| compound | symmetry | functional | result | experiment |
|---|---|---|---|---|
| AlInTe$_3$ | R3m | r2SCAN+rVV10 | crystallographic density D$_x$ 5.38 g/cm^3; energy above the convex hull of competing phases 44 meV per atom; cohesive energy 3.21 eV/atom | - |
| Li2Hg3 | P4/mbm | PBEsol | crystallographic density D$_x$ 10.82 g/cm^3; electronic DOS g(E$_F$) 0.27 per eV per atom | - |
| GeOsS | Pmn21 | r2SCAN | crystallographic density D$_x$ 10.21 g/cm^3; cohesive energy 5.28 eV/atom | - |
| CuMn$_2$Sr$_2$As$_3$ | P6$_3$/mmc | r2SCAN | crystallographic density D$_x$ 5.21 g/cm^3; energy above the convex hull of competing phases 1 meV per atom; cohesive energy 3.75 eV/atom | - |
| BaSi$_2$B$_2$O$_8$ | P321 | r2SCAN | crystallographic density D$_x$ 3.61 g/cm^3; energy above the convex hull of competing phases 10 meV per atom; cohesive energy 6.56 eV/atom | - |
| InPb$_2$AgS$_4$ | P2/m | r2SCAN+rVV10 | crystallographic density D$_x$ 7.01 g/cm^3; cohesive energy 3.58 eV/atom; electronic DOS g(E$_F$) 0.077 per eV per atom | - |
| Tl6Si2O7 | R-3 | r2SCAN | crystallographic density D$_x$ 6.71 g/cm^3; energy above the convex hull of competing phases 55 meV per atom; cohesive energy 4.44 eV/atom | - |
| GeWO$_4$ | C2/c | r2SCAN+D4 | crystallographic density D$_x$ 6.99 g/cm^3; energy above the convex hull of competing phases 88 meV per atom; electronic DOS g(E$_F$) 0.03 per eV per atom | - |
| TiCu$_2$Cs$_2$Se$_4$ | P4$_2$/mcm | r2SCAN+rVV10 | crystallographic density D$_x$ 5.20 g/cm^3; energy above the convex hull of competing phases -61 meV per atom; cohesive energy 3.99 eV/atom | - |
| Cd3Se2Br2 | P-4m2 | r2SCAN+D4 | crystallographic density D$_x$ 5.06 g/cm^3; energy above the convex hull of competing phases 35 meV per atom | - |
| BaGe$_3$ | I4/mmm | r2SCAN | crystallographic density D$_x$ 5.98 g/cm^3; energy above the convex hull of competing phases 146 meV per atom; cohesive energy 3.74 eV/atom; electronic DOS g(E$_F$) 0.41 per eV per atom | - |
| PbTlTeI | Ama2 | r2SCAN+rVV10 | crystallographic density D$_x$ 7.65 g/cm^3; cohesive energy 2.93 eV/atom | - |
| rock-salt GeSe | Fm$\bar{3}$m | r2SCAN+rVV10 | crystallographic density D$_x$ 5.76 g/cm^3; energy above the convex hull of competing phases 76 meV per atom; cohesive energy 3.55 eV/atom | GeSe (Pnma): cohesive energy = 642 kJ/mol (heats of formation); GeSe (orthorhombic, Pnma): density = 5.52 g/cm³ |
| tetragonal CsAuBr3 perovskite | - | r2SCAN+rVV10 | crystallographic density D$_x$ 5.69 g/cm^3; energy above the convex hull of competing phases -47 meV per atom; cohesive energy 2.83 eV/atom | - |
| AtO$_3$H | P2$_1$2$_1$2$_1$ | r2SCAN+D4 | crystallographic density D$_x$ 7.83 g/cm^3; energy above the convex hull of competing phases 5 meV per atom | - |
| Ag$_2$SrSb$_2$ | I4/mmm | r2SCAN | crystallographic density D$_x$ 6.89 g/cm^3; energy above the convex hull of competing phases 36 meV per atom; cohesive energy 3.02 eV/atom; electronic DOS g(E$_F$) 0.21 per eV per atom | - |
| MgZnTh2N4 | Pmc21 | r2SCAN | crystallographic density D$_x$ 9.16 g/cm^3; energy above the convex hull of competing phases 5 meV per atom; cohesive energy 5.56 eV/atom | - |
| Tc$_2$Y$_3$Si$_3$ | Cmcm | r2SCAN | crystallographic density D$_x$ 5.77 g/cm^3; energy above the convex hull of competing phases 13 meV per atom; cohesive energy 5.61 eV/atom; electronic DOS g(E$_F$) 0.73 per eV per atom | - |
| Lu$_3$Si$_4$H$_2$ | P$\bar{6}$2m | r2SCAN | crystallographic density D$_x$ 7.29 g/cm^3; cohesive energy 4.51 eV/atom; electronic DOS g(E$_F$) 0.43 per eV per atom | - |
| ordered BiI$_{0.5}$Br$_{0.5}$ | C2/m | r2SCAN+rVV10 | crystallographic density D$_x$ 6.96 g/cm^3; energy above the convex hull of competing phases 10 meV per atom; cohesive energy 2.41 eV/atom | - |
| Ir$_2$Mg$_2$Sr | I4/mmm | r2SCAN | crystallographic density D$_x$ 8.18 g/cm^3; energy above the convex hull of competing phases 76 meV per atom; cohesive energy 4.18 eV/atom; electronic DOS g(E$_F$) 0.17 per eV per atom | - |
| Ti$_2$BiNaO$_6$ | Pm | PBEsol | crystallographic density D$_x$ 6.10 g/cm^3 | Na0.5Bi0.5TiO3 (alloy, rhombohedral perovskite, R3c): density = 6.01 g/cm³ (ceramic, X-ray density, powder XRD Rietveld) |
| Bi$_6$Li$_5$ | Immm | r2SCAN+rVV10 | crystallographic density D$_x$ 7.84 g/cm^3; energy above the convex hull of competing phases 37 meV per atom; cohesive energy 2.47 eV/atom; electronic DOS g(E$_F$) 0.37 per eV per atom | - |
| Pd$_2$YbLa$_2$ | Cmmm | r2SCAN | crystallographic density D$_x$ 7.80 g/cm^3; energy above the convex hull of competing phases 37 meV per atom; cohesive energy 4.29 eV/atom; electronic DOS g(E$_F$) 0.85 per eV per atom | - |